DFT results

compound & symmetry & system & method & work function [eV] \\
\hline
Zr$_{4}$IrPt & P4/mcc, tetragonal & (101) facet, film thickness 6.3 Å & optB88-vdW & 3.42 \\
CaPt3P & I4mm & (100) surface, 6.0 Å film & PBEsol & 4.18 \\
SrIn5 & Cmmm & (100) surface, 9.4 Å film & HISS & 3.77 \\
PdNi$_{4}$ & - & thin film exposing the (100) face, thickness ≈ 7 Å, indexed as {211} in the underlying cubic cell, Fe substituted for the outermost Ni & PBEsol & 4.45 \\
Ir$_{2}$Co & C2/m, monoclinic & (001) facet, film thickness 12.0 Å & HSE06 & 5.12 \\
Pt$_{5}$Al & P$\bar{6}$2m, hexagonal & (10$\bar{1}$0) facet, film thickness 4.1 Å & TASK & 5.07 \\
Sc$_{4}$Au$_{3}$Ge & R$\bar{3}$m, rhombohedral & (10$\bar{1}$0) facet, film thickness 4.1 Å & HSE06 & 3.30 \\
Sc3Ru2PdIn3 & P-62m & (10-10) surface, 19.8 Å film & PBEsol & 3.85 \\